Computed values

With DFT-LDA, we obtain for K3ReH6(110) (Fm-3m, #225) (film 9.0 angstroms in thickness) a work function φ of 2.31 eV.
With r2SCAN meta-GGA, we obtain for Zn substituting for Ga in CoGaSn (F-43m) (1 in 8) a D(E) averaged from about 0.4 eV below to about 0.4 eV above E_F of 0.676 states/eV per atom.
With HSE06 hybrid DFT, we obtain for a thin (100)-oriented layer of YMnPdSi2 (about 8 Å thick, with rhenium in place of the outermost manganese) a D(E) averaged from about 0.2 eV below to about 0.2 eV above E_F of 0.335 states/eV per atom, a spin polarization P close to the Fermi level of 16.49 % and a largest local spin magnetic moment μ_spin of 3.583 Bohr magnetons.
With SOGGA, we obtain for a Te-on-Br substitution in Rb2CuAuCl2Br4 (I4/mmm, #139) (sublattice concentration 1/12) a net magnetic moment of the simulation cell (spin only) of 0.994 Bohr magnetons and a largest local spin magnetic moment μ_spin of 0.405 Bohr magnetons.
With r2SCAN meta-GGA, we obtain for a (100)-oriented surface of cesium strontium chloride (CsSrCl3) (P4/mbm, #127) (film 11.6 angstroms in thickness) an ionisation energy of 7.08 eV.
With r2SCAN meta-GGA, we obtain for Nb2MoSi2 (P4/mbm, #127) a unit cell dimension a of 6.587 angstrom, a unit-cell parameter c of 3.531 angstrom, a crystallographic density D_x of 7.325 g/cm³, an average nearest-neighbor distance of 2.512 angstrom and a mean interatomic distance between silicon and its 9 nearest neighbouring atoms of 2.597 angstrom.
Calculations on Pt2PdTe3Se3 (P31m, #157) with HSE06+D3(BJ) yield a volume per atom of 20.8 Å³ per atom.
With AM05, we obtain for the (100) surface of Pb4SnSe5 (Immm) (8.6 Å film) (remark: doubtful: it includes the strain energy of another functional's geometry) a surface energy of 0.30 J/m².